First-principles data

With RPBE//r2SCAN+rVV10, we obtain for the reaction F* + Hf(NEtMe)4 → NEtMe* + HfF(NEtMe)3 (Hf(NEtMe)4 = tetrakis(ethylmethylamido)hafnium) on F-terminated TiN(111) (a full F monolayer on the sites of the next N layer) (supercell area of 0.93 nm²) (remark: r2SCAN+rVV10 missed its lab check on barriers; a higher saddle may lie on the way; a structure isn't fully relaxed; crowded by its periodic images) an activation barrier (from the adsorbed state) of 3.30 eV and a transition-state energy (relative to the separated reactants) of 3.93 eV.